Relaxed structures from a DFT study of a vacancy of Ca next to interstitial F in CaF2 (Fm-3m)

They can include metastable forms, forms that only their symmetry keeps from distorting, and reference structures, such as a clean host or a free molecule. Many lattices were held, and may come from another functional. Learned potentials proposed many of the starting structures, and made any amorphous part.

A supercell with the defect (23 Ca and 49 F atoms, charge -1), relaxed in r2SCAN:
72
Lattice="2.7193 5.4386 8.1578 -5.4386 -2.7193 8.1578 10.8771 -2.7193 2.7193" pbc="T T T"
Ca 2.758 -0.023 2.711
F 1.393 -1.397 4.023
F 6.806 -1.366 4.019
F 9.504 -1.344 4.019
F -1.338 -1.469 4.094
F 4.086 -1.368 4.068
F 1.467 1.338 4.096
F 4.126 1.355 4.066
Ca 0.066 -0.07 5.298
Ca 2.74 2.716 5.421
Ca 8.144 -2.673 5.477
Ca 5.474 -0.012 5.453
F 9.709 -1.555 6.643
F 6.672 -1.479 6.688
F 1.355 -1.353 6.729
F 6.654 1.499 6.661
F 4.021 -1.361 6.784
F -1.356 -1.091 6.805
F 3.947 1.332 6.786
F 1.075 1.352 6.807
Ca -0.002 -2.669 8.128
Ca 5.442 -2.698 8.149
Ca 2.668 0.001 8.128
Ca 5.472 2.684 8.154
Ca 2.728 5.43 8.16
F 8.37 -0.21 8.417
F 9.195 -1.027 9.221
F -1.362 1.359 9.285
F 6.835 -4.192 9.55
F 4.098 -4.098 9.496
F 1.348 -3.985 9.462
F -1.4 -1.345 9.522
F 1.306 -1.308 9.46
F 3.988 -1.345 9.461
F 4.02 1.337 9.484
F 12.349 1.326 9.548
F 1.347 1.403 9.521
F 4.099 4.061 9.495
F 6.817 4.136 9.483
F -4.118 -1.397 9.568
F 6.67 1.489 9.649
F 1.395 4.116 9.566
F 6.599 -1.582 9.728
F 9.736 1.56 9.731
Ca 2.724 -2.724 10.838
Ca 5.446 -0.004 10.846
Ca 8.159 2.713 10.846
Ca 0.011 -0.012 10.85
Ca 2.742 2.679 10.868
Ca 8.015 -2.781 10.957
Ca 10.937 0.144 10.957
F -1.34 1.341 12.149
F 1.379 -1.38 12.157
F 4.08 -1.371 12.179
F 1.362 1.307 12.223
F 4.09 1.352 12.226
F 6.809 -1.37 12.346
F 6.82 1.336 12.272
F 9.529 1.35 12.349
Ca 5.389 -2.706 13.637
Ca 2.729 -0.038 13.612
Ca 8.15 0.006 13.615
Ca 0.004 2.696 13.58
Ca 5.466 2.69 13.586
F 4.199 -1.23 14.847
F -1.309 1.305 14.909
F 4.075 1.416 14.941
F 1.387 1.489 14.944
F 6.844 -1.374 15.013
F 9.526 1.309 15.013
F 6.804 1.353 14.955
Ca 5.416 -0.003 16.309

A supercell with the defect (23 Ca and 49 F atoms, charge -1), relaxed in HSE06:
72
Lattice="2.7193 5.4386 8.1578 -5.4386 -2.7193 8.1578 10.8771 -2.7193 2.7193" pbc="T T T"
Ca 2.759 -0.025 2.713
F 1.396 -1.398 4.023
F 6.806 -1.364 4.017
F 9.501 -1.345 4.017
F -1.336 -1.472 4.1
F 4.086 -1.371 4.066
F 1.472 1.334 4.101
F 4.131 1.355 4.067
Ca 0.071 -0.073 5.3
Ca 2.743 2.715 5.423
Ca 8.144 -2.671 5.48
Ca 5.474 -0.011 5.452
F 9.716 -1.559 6.643
F 6.639 1.518 6.646
F 6.668 -1.48 6.684
F 1.355 -1.357 6.727
F 4.021 -1.358 6.781
F -1.353 -1.077 6.81
F 1.077 1.349 6.812
F 3.938 1.331 6.787
Ca -0.002 -2.668 8.128
Ca 5.442 -2.697 8.149
Ca 2.667 0.001 8.127
Ca 5.471 2.685 8.154
Ca 2.728 5.428 8.162
F 8.371 -0.212 8.415
F 9.168 -1.011 9.202
F -1.36 1.359 9.277
F 4.099 -4.102 9.494
F 1.348 -3.986 9.459
F -1.404 -1.346 9.526
F 1.303 -1.305 9.456
F 3.984 -1.35 9.459
F 4.018 1.338 9.484
F 1.345 1.403 9.526
F 4.098 4.059 9.493
F 6.819 4.138 9.484
F 6.834 -4.196 9.554
F -4.118 -1.398 9.572
F 12.354 1.32 9.554
F 6.664 1.493 9.65
F 1.397 4.117 9.571
F 6.599 -1.581 9.731
F 9.739 1.558 9.733
Ca 2.724 -2.725 10.837
Ca 5.445 -0.003 10.844
Ca 8.16 2.712 10.844
Ca 0.012 -0.013 10.851
Ca 2.743 2.678 10.871
Ca 8.013 -2.785 10.962
Ca 10.942 0.142 10.962
F 1.382 -1.382 12.15
F -1.34 1.34 12.143
F 4.084 -1.369 12.176
F 1.363 1.308 12.226
F 4.09 1.351 12.224
F 6.822 1.335 12.273
F 6.81 -1.374 12.352
F 9.532 1.346 12.352
Ca 5.389 -2.707 13.638
Ca 2.73 -0.037 13.61
Ca 8.151 0.006 13.617
Ca 0.004 2.696 13.581
Ca 5.468 2.689 13.586
F 4.198 -1.231 14.843
F -1.305 1.303 14.908
F 4.078 1.416 14.939
F 1.388 1.501 14.945
F 6.847 -1.373 15.019
F 9.529 1.309 15.018
F 6.804 1.353 14.954
Ca 5.415 -0.005 16.308

A supercell with the defect (23 Ca and 49 F atoms, charge -1), relaxed in PBEsol:
72
Lattice="2.7193 5.4386 8.1578 -5.4386 -2.7193 8.1578 10.8771 -2.7193 2.7193" pbc="T T T"
Ca 2.76 -0.024 2.712
F 1.396 -1.397 4.022
F 6.806 -1.364 4.018
F 9.5 -1.343 4.012
F -1.337 -1.475 4.099
F 4.085 -1.37 4.066
F 1.474 1.336 4.099
F 4.132 1.356 4.066
Ca 0.073 -0.074 5.295
Ca 2.744 2.716 5.421
Ca 8.142 -2.671 5.478
Ca 5.473 -0.011 5.451
F 9.723 -1.566 6.629
F 6.639 1.517 6.647
F 6.664 -1.484 6.68
F 1.356 -1.359 6.727
F 4.021 -1.36 6.783
F -1.353 -1.076 6.809
F 1.075 1.348 6.812
F 3.938 1.329 6.786
Ca -0.001 -2.667 8.128
Ca 5.44 -2.697 8.149
Ca 2.666 0 8.128
Ca 5.469 2.687 8.155
Ca 2.726 5.43 8.16
F 8.37 -0.214 8.422
F 9.195 -1.037 9.225
F -1.359 1.358 9.276
F 4.098 -4.101 9.491
F 1.347 -3.981 9.458
F -1.404 -1.348 9.526
F 1.302 -1.302 9.457
F 3.981 -1.348 9.458
F 4.02 1.337 9.483
F 1.347 1.404 9.527
F 4.096 4.06 9.493
F 6.82 4.137 9.483
F 6.835 -4.199 9.553
F -4.119 -1.397 9.57
F 12.356 1.319 9.554
F 1.395 4.118 9.57
F 6.584 -1.591 9.741
F 6.661 1.497 9.653
F 9.749 1.573 9.742
Ca 2.724 -2.725 10.837
Ca 5.443 -0.002 10.845
Ca 8.159 2.714 10.845
Ca 0.013 -0.014 10.851
Ca 2.742 2.678 10.87
Ca 8.009 -2.786 10.964
Ca 10.943 0.147 10.964
F -1.342 1.341 12.143
F 1.383 -1.383 12.152
F 4.083 -1.368 12.176
F 1.362 1.306 12.225
F 4.089 1.353 12.224
F 6.821 1.336 12.272
F 6.811 -1.372 12.354
F 9.529 1.346 12.354
Ca 5.389 -2.704 13.635
Ca 2.73 -0.036 13.608
Ca 8.149 0.008 13.617
Ca 0.002 2.695 13.579
Ca 5.468 2.689 13.587
F 4.201 -1.227 14.838
F -1.304 1.303 14.906
F 4.078 1.415 14.94
F 1.389 1.499 14.944
F 6.845 -1.371 15.019
F 9.528 1.311 15.019
F 6.804 1.353 14.952
Ca 5.415 -0.003 16.307

A supercell with the defect (23 Ca and 49 F atoms, charge -1), relaxed in RPBE:
72
Lattice="2.7193 5.4386 8.1578 -5.4386 -2.7193 8.1578 10.8771 -2.7193 2.7193" pbc="T T T"
Ca 2.759 -0.023 2.712
F 1.392 -1.393 4.024
F 6.804 -1.366 4.024
F 9.5 -1.343 4.016
F -1.343 -1.468 4.097
F 4.088 -1.369 4.068
F 1.467 1.342 4.097
F 4.132 1.356 4.07
Ca 0.058 -0.059 5.3
Ca 2.742 2.714 5.423
Ca 8.141 -2.666 5.484
Ca 5.485 -0.014 5.463
F 9.702 -1.545 6.646
F 6.693 -1.459 6.712
F 1.353 -1.355 6.728
F 6.694 1.463 6.699
F 4.027 -1.359 6.782
F -1.356 -1.08 6.807
F 3.957 1.331 6.786
F 1.081 1.354 6.808
Ca -0.005 -2.667 8.126
Ca 5.445 -2.694 8.149
Ca 2.666 0.004 8.126
Ca 5.483 2.674 8.153
Ca 2.728 5.428 8.161
F 8.345 -0.189 8.394
F 9.181 -1.027 9.214
F -1.36 1.358 9.273
F 6.833 -4.193 9.546
F 4.098 -4.099 9.492
F 1.345 -3.984 9.461
F -1.404 -1.346 9.521
F 1.305 -1.305 9.463
F 3.982 -1.345 9.461
F 4.027 1.339 9.482
F 12.35 1.323 9.547
F 1.345 1.403 9.522
F 4.1 4.057 9.491
F 6.818 4.13 9.482
F -4.119 -1.394 9.57
F 6.693 1.464 9.626
F 1.392 4.119 9.57
F 6.598 -1.572 9.72
F 9.729 1.558 9.72
Ca 2.723 -2.724 10.839
Ca 0.009 -0.01 10.85
Ca 5.449 -0.002 10.839
Ca 8.159 2.708 10.839
Ca 2.741 2.679 10.87
Ca 8.012 -2.774 10.952
Ca 10.93 0.144 10.952
F -1.344 1.343 12.141
F 1.38 -1.381 12.169
F 4.084 -1.366 12.182
F 1.363 1.305 12.228
F 4.087 1.35 12.225
F 6.807 -1.367 12.348
F 6.818 1.339 12.262
F 9.524 1.35 12.347
Ca 5.384 -2.703 13.642
Ca 2.732 -0.048 13.621
Ca 8.149 0.008 13.612
Ca 0.004 2.697 13.58
Ca 5.466 2.691 13.583
F 4.177 -1.256 14.871
F -1.302 1.301 14.907
F 4.077 1.41 14.94
F 1.387 1.482 14.944
F 6.841 -1.37 15.014
F 9.527 1.316 15.014
F 6.803 1.353 14.95
Ca 5.412 -0.007 16.307
